Calculated properties

A surface O atom (bonded to Sn, and to Si of the adsorbate; accepting an H bond from O; level with the adsorbate-free surface's top heavy atom) beside the adsorbed product of the step O-H* + SiH3(NiPr2) → O-SiH3* + HNiPr2 on hydroxylated rutile SnO$_{2}$(110) with terminal OH groups at 4.7 per nm² and bridging OH groups at 4.7 per nm² (surface coverage 0.78 nm⁻²) was studied in r²SCAN+rVV10 (remark: the product may have lower forms), where its O–Sn bond length equals 2.01 Å, its bond length between surface O and adsorbate Si equals 1.64 Å and its length of the hydrogen bond accepted from oxygen, measured between H and the acceptor equals 1.80 Å.